DFT results

post-perovskite PtCaO3 | r2SCAN meta-GGA | mean on site force constant (Ca): 140 N/m | mean on site force constant (Pt): 635 N/m | mean on site force constant (O): 229 N/m
anti-CdI2-type tantalum hemicarbide | r2SCAN meta-GGA | mean on site force constant (Ta): 305 N/m | mean on site force constant (C): 295 N/m
monoclinic Cu2F5 (space group C2/c, no. 15) | r2SCAN meta-GGA | mean on site force constant (Cu): 285 N/m | mean on site force constant (F): 119 N/m
monoclinic yttrium pentaphosphide (space group P21/m, no. 11) | r2SCAN meta-GGA | mean on site force constant (Y): 123 N/m | mean on site force constant (P): 201 N/m
triclinic Al2MgTeSe3 (space group P1, no. 1) | r2SCAN+rVV10 | mean on site force constant (Mg): 90 N/m | mean on site force constant (Al): 166 N/m | mean on site force constant (Te): 121 N/m | mean on site force constant (Se): 128 N/m
trigonal Al2Cs2Sb2O7 (space group P-3m1, no. 164) | r2SCAN meta-GGA | mean on site force constant (Cs): 47 N/m | mean on site force constant (Al): 448 N/m | mean on site force constant (Sb): 382 N/m | mean on site force constant (O): 244 N/m
monoclinic RuEuSr2O6 (space group P21/c, no. 14) | r2SCAN meta-GGA | mean on site force constant (Sr): 97 N/m | mean on site force constant (Eu): 242 N/m | mean on site force constant (Ru): 529 N/m | mean on site force constant (O): 158 N/m
monoclinic Mo2Ba3O8 (space group C2, no. 5) | r2SCAN+U | mean on site force constant (Ba): 89 N/m | mean on site force constant (Mo): 640 N/m | mean on site force constant (O): 190 N/m
orthorhombic Zn4CdSe4S (space group Imm2, no. 44) | r2SCAN meta-GGA | mean on site force constant (Cd): 97 N/m | mean on site force constant (Zn): 98 N/m | mean on site force constant (Se): 137 N/m | mean on site force constant (S): 140 N/m
orthorhombic TiPN3 (space group Amm2, no. 38) | r2SCAN meta-GGA | mean on site force constant (Ti): 369 N/m | mean on site force constant (P): 647 N/m | mean on site force constant (N): 357 N/m
monoclinic CrTlF4 (space group C2/c, no. 15) | r2SCAN+U | mean on site force constant (Tl): 34 N/m | mean on site force constant (Cr): 438 N/m | mean on site force constant (F): 127 N/m
monoclinic Bi2Ba2S5 (space group C2/m, no. 12) | r2SCAN+rVV10 | mean on site force constant (Ba): 65 N/m | mean on site force constant (Bi): 94 N/m | mean on site force constant (S): 68 N/m